crystal; case; functional; remark; result
gaseous Hacnac; name: 4-methylamino-3-penten-2-one; G0W0@ωB97X-D3(BJ)//ωB97X-D3(BJ); -; "negative of the energy of occupied level 1 relative to vacuum, counted from the highest, degenerate levels grouped 8.0 eV; negative of the energy of occupied level 2 relative to vacuum, counted from the highest, degenerate levels grouped 9.1 eV; negative of the energy of occupied level 3 relative to vacuum, counted from the highest, degenerate levels grouped 11.2 eV; negative of the energy of occupied level 4 relative to vacuum, counted from the highest, degenerate levels grouped 12.4 eV; negative of the energy of occupied level 5 relative to vacuum, counted from the highest, degenerate levels grouped 13.1 eV; negative of the energy of occupied level 6 relative to vacuum, counted from the highest, degenerate levels grouped 13.3 eV"
gaseous Sb(SH); name: (sulfanyl)antimony; G0W0@ωB97X-D3(BJ)//ωB97X-D3(BJ); not checked against measurements; "negative of the energy of occupied level 1 relative to vacuum, counted from the highest, degenerate levels grouped 8.0 eV; negative of the energy of occupied level 2 relative to vacuum, counted from the highest, degenerate levels grouped 8.7 eV; negative of the energy of occupied level 3 relative to vacuum, counted from the highest, degenerate levels grouped 10.0 eV; negative of the energy of occupied level 4 relative to vacuum, counted from the highest, degenerate levels grouped 10.7 eV; negative of the energy of occupied level 5 relative to vacuum, counted from the highest, degenerate levels grouped 11.1 eV; negative of the energy of occupied level 6 relative to vacuum, counted from the highest, degenerate levels grouped 13.7 eV"
gaseous NH2Cl; name: chloroamine; G0W0@ωB97X-D3(BJ)//ωB97X-D3(BJ); -; "negative of the energy of occupied level 1 relative to vacuum, counted from the highest, degenerate levels grouped 10.4 eV; negative of the energy of occupied level 2 relative to vacuum, counted from the highest, degenerate levels grouped 11.9 eV; negative of the energy of occupied level 3 relative to vacuum, counted from the highest, degenerate levels grouped 13.7 eV; negative of the energy of occupied level 4 relative to vacuum, counted from the highest, degenerate levels grouped 16.0 eV; negative of the energy of occupied level 5 relative to vacuum, counted from the highest, degenerate levels grouped 17.9 eV"
gaseous Ca(O2CH); name: (formato)calcium; G0W0@ωB97X-D3(BJ)//ωB97X-D3(BJ); not checked against measurements; "negative of the energy of occupied level 1 relative to vacuum, counted from the highest, degenerate levels grouped 5.8 eV; negative of the energy of occupied level 2 relative to vacuum, counted from the highest, degenerate levels grouped 11.4 eV; negative of the energy of occupied level 3 relative to vacuum, counted from the highest, degenerate levels grouped 11.8 eV; negative of the energy of occupied level 4 relative to vacuum, counted from the highest, degenerate levels grouped 15.2 eV; negative of the energy of occupied level 5 relative to vacuum, counted from the highest, degenerate levels grouped 16.0 eV; negative of the energy of occupied level 6 relative to vacuum, counted from the highest, degenerate levels grouped 16.8 eV"
gaseous RhO(OH)2; name: dihydroxooxorhodium; G0W0@ωB97X-D3(BJ)//ωB97X-D3(BJ); not checked against measurements; "negative of the energy of occupied level 1 relative to vacuum, counted from the highest, degenerate levels grouped 10.1 eV; negative of the energy of occupied level 2 relative to vacuum, counted from the highest, degenerate levels grouped 10.3 eV; negative of the energy of occupied level 3 relative to vacuum, counted from the highest, degenerate levels grouped 10.6 eV; negative of the energy of occupied level 4 relative to vacuum, counted from the highest, degenerate levels grouped 10.9 eV; negative of the energy of occupied level 5 relative to vacuum, counted from the highest, degenerate levels grouped 12.0 eV; negative of the energy of occupied level 6 relative to vacuum, counted from the highest, degenerate levels grouped 12.5 eV"
gaseous WO(OH)2; name: dihydroxooxotungsten; G0W0@ωB97X-D3(BJ)//ωB97X-D3(BJ); not checked against measurements; "negative of the energy of occupied level 1 relative to vacuum, counted from the highest, degenerate levels grouped 7.7 eV; negative of the energy of occupied level 2 relative to vacuum, counted from the highest, degenerate levels grouped 12.6 eV; negative of the energy of occupied level 3 relative to vacuum, counted from the highest, degenerate levels grouped 13.0 eV; negative of the energy of occupied level 4 relative to vacuum, counted from the highest, degenerate levels grouped 13.6 eV; negative of the energy of occupied level 5 relative to vacuum, counted from the highest, degenerate levels grouped 14.8 eV; negative of the energy of occupied level 6 relative to vacuum, counted from the highest, degenerate levels grouped 18.4 eV"
gaseous YBr3; name: yttrium tribromide; G0W0@ωB97X-D3(BJ)//ωB97X-D3(BJ); not checked against measurements; "negative of the energy of occupied level 1 relative to vacuum, counted from the highest, degenerate levels grouped 10.7 eV; negative of the energy of occupied level 2 relative to vacuum, counted from the highest, degenerate levels grouped 11.1 eV; negative of the energy of occupied level 3 relative to vacuum, counted from the highest, degenerate levels grouped 11.7 eV; negative of the energy of occupied level 4 relative to vacuum, counted from the highest, degenerate levels grouped 12.3 eV; negative of the energy of occupied level 5 relative to vacuum, counted from the highest, degenerate levels grouped 23.3 eV; negative of the energy of occupied level 6 relative to vacuum, counted from the highest, degenerate levels grouped 34.2 eV"
gaseous ZrCl2(OiPr); name: dichloro(isopropoxo)zirconium; G0W0@ωB97X-D3(BJ)//ωB97X-D3(BJ); not checked against measurements; "negative of the energy of occupied level 1 relative to vacuum, counted from the highest, degenerate levels grouped 7.3 eV; negative of the energy of occupied level 2 relative to vacuum, counted from the highest, degenerate levels grouped 11.1 eV; negative of the energy of occupied level 3 relative to vacuum, counted from the highest, degenerate levels grouped 11.4 eV; negative of the energy of occupied level 4 relative to vacuum, counted from the highest, degenerate levels grouped 11.7 eV; negative of the energy of occupied level 5 relative to vacuum, counted from the highest, degenerate levels grouped 11.9 eV; negative of the energy of occupied level 6 relative to vacuum, counted from the highest, degenerate levels grouped 12.6 eV"
gaseous WFCl4; name: tetrachlorofluorotungsten; G0W0@ωB97X-D3(BJ)//ωB97X-D3(BJ); not checked against measurements; "negative of the energy of occupied level 1 relative to vacuum, counted from the highest, degenerate levels grouped 9.0 eV; negative of the energy of occupied level 2 relative to vacuum, counted from the highest, degenerate levels grouped 11.5 eV; negative of the energy of occupied level 3 relative to vacuum, counted from the highest, degenerate levels grouped 11.7 eV; negative of the energy of occupied level 4 relative to vacuum, counted from the highest, degenerate levels grouped 11.9 eV; negative of the energy of occupied level 5 relative to vacuum, counted from the highest, degenerate levels grouped 12.3 eV; negative of the energy of occupied level 6 relative to vacuum, counted from the highest, degenerate levels grouped 12.9 eV"
gaseous Mg(OAc); name: (acetato)magnesium; G0W0@ωB97X-D3(BJ)//ωB97X-D3(BJ); not checked against measurements; "negative of the energy of occupied level 1 relative to vacuum, counted from the highest, degenerate levels grouped 7.1 eV; negative of the energy of occupied level 2 relative to vacuum, counted from the highest, degenerate levels grouped 11.2 eV; negative of the energy of occupied level 3 relative to vacuum, counted from the highest, degenerate levels grouped 12.0 eV; negative of the energy of occupied level 4 relative to vacuum, counted from the highest, degenerate levels grouped 14.0 eV; negative of the energy of occupied level 5 relative to vacuum, counted from the highest, degenerate levels grouped 14.6 eV; negative of the energy of occupied level 6 relative to vacuum, counted from the highest, degenerate levels grouped 16.1 eV"
gaseous TaCl4(NEtMe); name: tetrachloro(ethylmethylamido)tantalum; G0W0@ωB97X-D3(BJ)//ωB97X-D3(BJ); not checked against measurements; "negative of the energy of occupied level 1 relative to vacuum, counted from the highest, degenerate levels grouped 10.0 eV; negative of the energy of occupied level 2 relative to vacuum, counted from the highest, degenerate levels grouped 10.6 eV; negative of the energy of occupied level 3 relative to vacuum, counted from the highest, degenerate levels grouped 11.2 eV; negative of the energy of occupied level 4 relative to vacuum, counted from the highest, degenerate levels grouped 11.9 eV; negative of the energy of occupied level 5 relative to vacuum, counted from the highest, degenerate levels grouped 12.1 eV; negative of the energy of occupied level 6 relative to vacuum, counted from the highest, degenerate levels grouped 13.0 eV"
gaseous Sc(SH)3; name: tris(sulfanyl)scandium; G0W0@ωB97X-D3(BJ)//ωB97X-D3(BJ); not checked against measurements; "negative of the energy of occupied level 1 relative to vacuum, counted from the highest, degenerate levels grouped 10.1 eV; negative of the energy of occupied level 2 relative to vacuum, counted from the highest, degenerate levels grouped 10.2 eV; negative of the energy of occupied level 3 relative to vacuum, counted from the highest, degenerate levels grouped 10.6 eV; negative of the energy of occupied level 4 relative to vacuum, counted from the highest, degenerate levels grouped 11.4 eV; negative of the energy of occupied level 5 relative to vacuum, counted from the highest, degenerate levels grouped 13.8 eV; negative of the energy of occupied level 6 relative to vacuum, counted from the highest, degenerate levels grouped 14.2 eV"
gaseous AlCl2(NiPr2); name: dichloro(diisopropylamido)aluminium; G0W0@ωB97X-D3(BJ)//ωB97X-D3(BJ); -; negative of the energy of occupied level 1 relative to vacuum, counted from the highest, degenerate levels grouped 8.8 eV
gaseous B(NMe2)2; name: bis(dimethylamido)boron; G0W0@ωB97X-D3(BJ)//ωB97X-D3(BJ); not checked against measurements; "negative of the energy of occupied level 1 relative to vacuum, counted from the highest, degenerate levels grouped 6.8 eV; negative of the energy of occupied level 2 relative to vacuum, counted from the highest, degenerate levels grouped 8.5 eV; negative of the energy of occupied level 3 relative to vacuum, counted from the highest, degenerate levels grouped 8.8 eV; negative of the energy of occupied level 4 relative to vacuum, counted from the highest, degenerate levels grouped 9.8 eV; negative of the energy of occupied level 5 relative to vacuum, counted from the highest, degenerate levels grouped 10.0 eV; negative of the energy of occupied level 6 relative to vacuum, counted from the highest, degenerate levels grouped 12.8 eV"
gaseous IrHF2; name: difluorohydridoiridium; G0W0@ωB97X-D3(BJ)//ωB97X-D3(BJ); not checked against measurements; "negative of the energy of occupied level 1 relative to vacuum, counted from the highest, degenerate levels grouped 10.0 eV; negative of the energy of occupied level 2 relative to vacuum, counted from the highest, degenerate levels grouped 10.7 eV; negative of the energy of occupied level 3 relative to vacuum, counted from the highest, degenerate levels grouped 10.7 eV; negative of the energy of occupied level 4 relative to vacuum, counted from the highest, degenerate levels grouped 11.0 eV; negative of the energy of occupied level 5 relative to vacuum, counted from the highest, degenerate levels grouped 11.5 eV; negative of the energy of occupied level 6 relative to vacuum, counted from the highest, degenerate levels grouped 11.8 eV"
gaseous La(iPr-fmd)2; name: bis(N,N'-diisopropylformamidinato)lanthanum; G0W0@ωB97X-D3(BJ)//ωB97X-D3(BJ); not checked against measurements; "negative of the energy of occupied level 1 relative to vacuum, counted from the highest, degenerate levels grouped 4.3 eV; negative of the energy of occupied level 2 relative to vacuum, counted from the highest, degenerate levels grouped 7.7 eV; negative of the energy of occupied level 3 relative to vacuum, counted from the highest, degenerate levels grouped 7.9 eV; negative of the energy of occupied level 4 relative to vacuum, counted from the highest, degenerate levels grouped 9.3 eV; negative of the energy of occupied level 5 relative to vacuum, counted from the highest, degenerate levels grouped 10.0 eV; negative of the energy of occupied level 6 relative to vacuum, counted from the highest, degenerate levels grouped 10.3 eV"
gaseous BMe3(OH2); name: aquatrimethylboron; G0W0@ωB97X-D3(BJ)//ωB97X-D3(BJ); -; "negative of the energy of occupied level 1 relative to vacuum, counted from the highest, degenerate levels grouped 10.5 eV; negative of the energy of occupied level 2 relative to vacuum, counted from the highest, degenerate levels grouped 12.5 eV; negative of the energy of occupied level 3 relative to vacuum, counted from the highest, degenerate levels grouped 12.8 eV; negative of the energy of occupied level 4 relative to vacuum, counted from the highest, degenerate levels grouped 13.0 eV; negative of the energy of occupied level 5 relative to vacuum, counted from the highest, degenerate levels grouped 14.0 eV; negative of the energy of occupied level 6 relative to vacuum, counted from the highest, degenerate levels grouped 14.5 eV"
gaseous SiEtF; name: ethylfluorosilicon; G0W0@ωB97X-D3(BJ)//ωB97X-D3(BJ); -; "negative of the energy of occupied level 1 relative to vacuum, counted from the highest, degenerate levels grouped 9.0 eV; negative of the energy of occupied level 2 relative to vacuum, counted from the highest, degenerate levels grouped 12.8 eV; negative of the energy of occupied level 3 relative to vacuum, counted from the highest, degenerate levels grouped 13.0 eV; negative of the energy of occupied level 4 relative to vacuum, counted from the highest, degenerate levels grouped 13.3 eV; negative of the energy of occupied level 5 relative to vacuum, counted from the highest, degenerate levels grouped 15.5 eV; negative of the energy of occupied level 6 relative to vacuum, counted from the highest, degenerate levels grouped 15.6 eV"
gaseous MoFCl; name: chlorofluoromolybdenum; G0W0@ωB97X-D3(BJ)//ωB97X-D3(BJ); not checked against measurements; "negative of the energy of occupied level 1 relative to vacuum, counted from the highest, degenerate levels grouped 8.9 eV; negative of the energy of occupied level 2 relative to vacuum, counted from the highest, degenerate levels grouped 9.1 eV; negative of the energy of occupied level 3 relative to vacuum, counted from the highest, degenerate levels grouped 10.0 eV; negative of the energy of occupied level 4 relative to vacuum, counted from the highest, degenerate levels grouped 11.8 eV; negative of the energy of occupied level 5 relative to vacuum, counted from the highest, degenerate levels grouped 12.1 eV; negative of the energy of occupied level 6 relative to vacuum, counted from the highest, degenerate levels grouped 12.5 eV"
gaseous ScCl3(PMe3); name: trichloro(trimethylphosphine)scandium; G0W0@ωB97X-D3(BJ)//ωB97X-D3(BJ); not checked against measurements; "negative of the energy of occupied level 1 relative to vacuum, counted from the highest, degenerate levels grouped 10.3 eV; negative of the energy of occupied level 2 relative to vacuum, counted from the highest, degenerate levels grouped 10.9 eV; negative of the energy of occupied level 3 relative to vacuum, counted from the highest, degenerate levels grouped 11.5 eV; negative of the energy of occupied level 4 relative to vacuum, counted from the highest, degenerate levels grouped 11.9 eV; negative of the energy of occupied level 5 relative to vacuum, counted from the highest, degenerate levels grouped 12.6 eV; negative of the energy of occupied level 6 relative to vacuum, counted from the highest, degenerate levels grouped 13.0 eV"
gaseous Hf(CF3)(OMe)3; name: trimethoxo(trifluoromethyl)hafnium; G0W0@ωB97X-D3(BJ)//ωB97X-D3(BJ); not checked against measurements; "negative of the energy of occupied level 1 relative to vacuum, counted from the highest, degenerate levels grouped 10.4 eV; negative of the energy of occupied level 2 relative to vacuum, counted from the highest, degenerate levels grouped 10.7 eV; negative of the energy of occupied level 3 relative to vacuum, counted from the highest, degenerate levels grouped 11.2 eV; negative of the energy of occupied level 4 relative to vacuum, counted from the highest, degenerate levels grouped 11.7 eV; negative of the energy of occupied level 5 relative to vacuum, counted from the highest, degenerate levels grouped 14.0 eV; negative of the energy of occupied level 6 relative to vacuum, counted from the highest, degenerate levels grouped 14.6 eV"
gaseous Zn(EtCp); name: (ethylcyclopentadienyl)zinc; G0W0@ωB97X-D3(BJ)//ωB97X-D3(BJ); not checked against measurements; "negative of the energy of occupied level 1 relative to vacuum, counted from the highest, degenerate levels grouped 7.7 eV; negative of the energy of occupied level 2 relative to vacuum, counted from the highest, degenerate levels grouped 8.3 eV; negative of the energy of occupied level 3 relative to vacuum, counted from the highest, degenerate levels grouped 8.5 eV; negative of the energy of occupied level 4 relative to vacuum, counted from the highest, degenerate levels grouped 12.2 eV; negative of the energy of occupied level 5 relative to vacuum, counted from the highest, degenerate levels grouped 12.7 eV; negative of the energy of occupied level 6 relative to vacuum, counted from the highest, degenerate levels grouped 13.1 eV"
gaseous BCl2(NH2); name: aminodichloroborane; G0W0@ωB97X-D3(BJ)//ωB97X-D3(BJ); -; "negative of the energy of occupied level 1 relative to vacuum, counted from the highest, degenerate levels grouped 11.2 eV; negative of the energy of occupied level 2 relative to vacuum, counted from the highest, degenerate levels grouped 11.6 eV; negative of the energy of occupied level 3 relative to vacuum, counted from the highest, degenerate levels grouped 12.0 eV; negative of the energy of occupied level 4 relative to vacuum, counted from the highest, degenerate levels grouped 12.4 eV; negative of the energy of occupied level 5 relative to vacuum, counted from the highest, degenerate levels grouped 13.7 eV; negative of the energy of occupied level 6 relative to vacuum, counted from the highest, degenerate levels grouped 14.2 eV"
gaseous Ru(PF3)5; name: pentakis(trifluorophosphine)ruthenium; G0W0@ωB97X-D3(BJ)//ωB97X-D3(BJ); not checked against measurements; "negative of the energy of occupied level 1 relative to vacuum, counted from the highest, degenerate levels grouped 9.0 eV; negative of the energy of occupied level 2 relative to vacuum, counted from the highest, degenerate levels grouped 11.1 eV; negative of the energy of occupied level 3 relative to vacuum, counted from the highest, degenerate levels grouped 12.8 eV; negative of the energy of occupied level 4 relative to vacuum, counted from the highest, degenerate levels grouped 13.6 eV; negative of the energy of occupied level 5 relative to vacuum, counted from the highest, degenerate levels grouped 14.2 eV; negative of the energy of occupied level 6 relative to vacuum, counted from the highest, degenerate levels grouped 15.1 eV"